{"compound": "lead titanium bromide (PbTiBr₆)", "system": "nanosheet, ε = +3.2% along the shortest lattice translation, zero transverse strain", "method": "DFT-HSE06", "IP [eV]": 7.2}
{"compound": "ZrTiSeS₃O₂", "system": "nanosheet, ε_biax = +4% in plane", "method": "DFT-r2SCAN", "remark": "doubtful", "IP [eV]": 6.0}
{"compound": "sodium bismuth chloride (NaBiCl₄)", "system": "nanosheet", "method": "LAK", "IP [eV]": 7.9}
{"compound": "Zr₂P₂ClBr", "system": "nanosheet, ε_biax = +1% in plane", "method": "DFT-HSE06", "remark": "doubtful: the step to a band edge, which was taken from another method's bands, may not hold here", "IP [eV]": 4.4}
{"compound": "HfPtS₂Se₂", "system": "nanosheet, ε_biax = +3.2% in plane", "method": "DFT-r2SCAN", "remark": "doubtful", "IP [eV]": 6.3}
{"compound": "GeSSe", "system": "nanosheet", "method": "optB88-vdW", "remark": "doubtful", "IP [eV]": 6.2}
{"compound": "Al₂TeSe", "system": "nanosheet", "method": "HSE06@PBE", "remark": "doubtful", "IP [eV]": 5.7}
{"compound": "lithium bismuth bromide (LiBiBr₄)", "system": "nanosheet, ε_biax = +0.5% in plane", "method": "DFT-PBE", "IP [eV]": 7.1}
{"compound": "GeSe", "system": "sheet", "method": "RPBE", "remark": "doubtful: it relaxed to a cell whose proportions differ from the given one's by over 8%", "IP [eV]": 4.9}
{"compound": "Sb₄S₃Se₃", "system": "nanosheet, ε_biax = -1% in plane", "method": "DFT-PBEsol", "remark": "doubtful", "IP [eV]": 5.4}
{"compound": "Hf₂ZrS₂Se₄", "system": "nanosheet, ε_biax = -2% in plane", "method": "DFT-PBE", "IP [eV]": 5.5}
{"compound": "zirconium titanium tin sulfide (ZrTiSn₂S₈)", "system": "nanosheet, ε_biax = +0.75% in plane", "method": "DFT-PBEsol", "IP [eV]": 6.6}